DFT results

At the r²SCAN level, S4Sc5Si [I4/m] shows a formation enthalpy of -1.88 eV atom⁻¹. At the HSE06 level, Cs2YSb4O12F [R-3] shows a calculated minimum vertical gap between the valence and conduction bands of 4.17 eV. According to evGW0, Ag2CdS4Sn [I-4] has a calculated E_g of 1.64 eV. At the r²SCAN level, Co3Ti2Zr [P4/mmm] shows a maximum local moment m_max of 1.43 Bohr magnetons, a volume magnetization μ_0M of 0.38 T, an abs(P(E_F)) of 62 % and a min(E_non-FM) − E_FM of 14 meV per magnetic atom. According to HSE06, 2H-VSe2 [P63/mmc] has a calculated E_g of 0.66 eV. According to r2SCAN+rVV10, Ca2CdF6 [P-62m] has an atomic volume of 11.8 Å³ per atom. At the the study of adsorption in HSE06+D4 (starting from r2SCAN's structures) level, the (1 1 -1) face of iron antimonate (FeSbO4) [P2/c] (slab: large) shows a HSE06-D4 adsorption energy of OH of 1.39 eV. At the DD-RSH-CAM with spin-orbit coupling level, NbRb3S3Te [F-43m] shows a calculated DD-RSH-CAM minimum direct gap minus fundamental gap of 0.00 eV. At the HSE06 level, Bi2MgS4 [Fd-3m] shows a calculated minimum vertical gap between the valence and conduction bands of 2.86 eV, a D_calc of 5.20 g cm⁻³ and a decomposition energy (negative if stable) of 59 meV/atom. At the r²SCAN level, alpha-ZnC2O4·2H2O shows a D_calc of 2.56 g cm⁻³, a decomposition energy (negative if stable) of 33 meV/atom and an energy of cohesion of 4.53 eV atom⁻¹. At the r2SCAN+rVV10 level, AlBr3Tb3 [Pm-3m] shows a D_calc of 6.31 g cm⁻³, a decomposition energy (negative if stable) of 32 meV/atom and a density of states at the Fermi energy of 0.17 per eV per atom. At the r²SCAN level, YCu6Au6 [Immm] shows an atomic volume of 15.6 Å³ per atom.